{"compound": "SrY2O4", "space_group": "Fd-3m", "system": "interstitial H, in the growth that favours it most", "method": "r²SCAN with HSE06 band edges", "formation energy in the +1 charge state with the Fermi level at the valence band maximum [eV]": -1.56, "formation energy in the -1 charge state with the Fermi level at the valence band maximum [eV]": 5.78}
{"compound": "In₃AlSb₄", "space_group": "I4̄2m", "system": "O on the Sb site (O_Sb), optimal growth conditions for forming the defect", "method": "r²SCAN+rVV10 with HSE06 band edges", "formation energy in the +1 charge state with the Fermi level at the valence band maximum [eV]": 3.52, "formation energy in the 0 charge state with the Fermi level at the valence band maximum [eV]": 4.11, "formation energy in the -1 charge state with the Fermi level at the valence band maximum [eV]": 4.16, "formation energy in the -2 charge state with the Fermi level at the valence band maximum [eV]": 5.35, "formation energy in the -3 charge state with the Fermi level at the valence band maximum [eV]": 6.72}
{"compound": "InAl₂Sb₃", "space_group": "Cc", "system": "Si on the Al site (Si_Al), 4a site (0.0, 0.42, 1.0), most favorable growth conditions for the defect", "method": "r²SCAN+rVV10 with HSE06 band edges", "formation energy in the +1 charge state with the Fermi level at the valence band maximum [eV]": 0.12, "formation energy in the 0 charge state with the Fermi level at the valence band maximum [eV]": 1.65, "formation energy in the -1 charge state with the Fermi level at the valence band maximum [eV]": 2.83, "formation energy in the -2 charge state with the Fermi level at the valence band maximum [eV]": 4.84, "formation energy in the -3 charge state with the Fermi level at the valence band maximum [eV]": 7.02}
{"compound": "CaZnO2", "space_group": "Pna21", "system": "O vacancy, site 4a at 0.1 0.14 0.45, in the growth that favours it most", "method": "r²SCAN with HSE06 band edges", "remark": "further charges may be stable", "formation energy in the +2 charge state with the Fermi level at the valence band maximum [eV]": -2.73, "formation energy in the +1 charge state with the Fermi level at the valence band maximum [eV]": -0.63, "formation energy in the 0 charge state with the Fermi level at the valence band maximum [eV]": 1.66}